Computed values

LDA against the same mixture relaxed again run on tetragonal K5Te3 [I4/m], compare: mixture finished: energy in LDA above the mixture of its competing phases = -21 meV per atom
LDA against the same mixture relaxed again run on monoclinic SbSe2 [C2/m], compare: mixture finished: energy in LDA above the mixture of its competing phases = 5 meV per atom
LDA against the same mixture relaxed again run on orthorhombic strontium zirconium selenide (SrZrSe3) [Pnma], compare: mixture finished: energy in LDA above the mixture of its competing phases = -1 meV per atom
LDA against the same mixture relaxed again run on Sc2Ni2Pb [Cmmm], compare: mixture finished: energy in LDA above the mixture of its competing phases = 0.0 meV per atom
LDA against the same mixture relaxed again run on orthorhombic Co5Ti [Cmmm], compare: mixture finished: energy in LDA above the mixture of its competing phases = -52 meV per atom
LDA against the same mixture relaxed again run on tetragonal Th2GeN2 [I4/mmm], compare: mixture finished: energy in LDA above the mixture of its competing phases = 101 meV per atom
LDA against the same mixture relaxed again run on tetragonal ZnTa4B [P4/mcc], compare: mixture finished: energy in LDA above the mixture of its competing phases = 12 meV per atom
LDA against the same mixture relaxed again run on Ca2Ir2O7 [Fd-3m], compare: mixture finished: energy in LDA above the mixture of its competing phases = -30 meV per atom
LDA against the same mixture relaxed again run on tetragonal NiYC [P42/mmc], compare: mixture finished: energy in LDA above the mixture of its competing phases = -8 meV per atom
LDA against the same mixture relaxed again run on orthorhombic Ti3S [Cmcm], compare: mixture finished: energy in LDA above the mixture of its competing phases = -17 meV per atom